Computed values

Task: estimate the r2SCAN+rVV10 on rescaled rev-vdW-DF2 geometries result for one nickel atom replacing silicon 2.1 Å into CsCl-type RuSi from the (110) facet terminated by ruthenium and silicon (remark: the same calculation in rev-vdW-DF2 missed its lab check on pure metals).
Answer: energy change on replacing one Si with Ni (solid Si and ferromagnetic solid Ni reservoirs) 1.44 eV and energy of segregation from the corresponding site 4.2 Å deep to this site (negative if favorable) -0.03 eV

Task: estimate the PBEsol on r2SCAN+rVV10 geometries result for (001)-oriented polar orthorhombic HfO2 (space group Pca2_1) between short-circuited titanium-terminated TiN(111) electrodes (thickness: 6 cation planes, electrodes: TiN (B1) strained to the film, model: abrupt single-domain, P reference: cubic fluorite) (remark: the same calculation in HSE06 missed its lab check; the film is so thin that its interfaces distort its middle).
Answer: n-type Schottky barrier with polarisation pointing away from the interface 0.94 eV, n-type SBH (polarization into the interface) 1.03 eV, hole Schottky barrier height with polarization pointing away from the interface 3.43 eV and p-type SBH (polarization into the interface) 3.34 eV